Simulation summary

When MoCrNi14 (P4/mmm) is calculated with r2SCAN, the mean Bader charge (Mo) is 0.75 e, the mean Bader charge (Cr) is 0.89 e and the mean Bader charge (Ni) is -0.12 e. When monoclinic C₁₆H₁₆ClMnN₂O₃ (P2₁) is calculated with r²SCAN+rVV10, the electrons per atom (filled shells, N 2p) is 3.5, the band centre from the valence band top (filled shells, N 2p) is -5.37 eV, the electrons per atom (filled shells, H 1s) is 0.7, the band centre from the valence band top (filled shells, H 1s) is -6.42 eV, the electrons per atom (filled shells, Mn 3d) is 5.0 and the band centre from the valence band top (filled shells, Mn 3d) is -3.03 eV. We ran r²SCAN+U on BiNiIrO6 (P42nm) and found that its mean Bader charge (Bi) is 2.50 e, its mean Bader charge (Ni) is 1.42 e, its mean Bader charge (Ir) is 2.16 e and its mean Bader charge (O) is -1.01 e. When tetragonal Zr₄SiTe₂ (I4/mcm) is calculated with r2SCAN, the elastic constant (C11) is 140 GPa, the elastic constant (C12) is 54.9 GPa, the elastic constant (C13) is 49.6 GPa, the elastic constant (C33) is 193 GPa, the elastic constant (C44) is 44.9 GPa and the elastic constant (C66) is 58.6 GPa. When cubic ScF₃ is calculated with r2SCAN, the bulk over shear modulus is 2.25, the longitudinal sound speed is 7.79 km/s, the transverse sound speed is 4.12 km/s, the mean sound speed is 4.60 km/s, the Debye temperature is 540 K and the minimum lattice thermal conductivity is 1.4 W/(m K). We ran r2SCAN on Hf3CuAu2Zn3 (P-62m) and found that its volume is 17 Å³ per atom. When NiRuGe (Cm) is calculated with r2SCAN, the energy of formation is -0.1 eV per atom. When orthorhombic V₃O₅F (Pmn2₁) is calculated with r²SCAN+U, the electron density of states mass is 3.5 m_e, the effective density of conduction states at 300 K is 1.6e+20 per cm³, the distance to the next conduction band of its spin is 0.06 eV, the distance to the conduction bottom of the other spin is 1.26 eV, the hole mass is 4.6 m_e and the hole density of states mass is 6.9 m_e.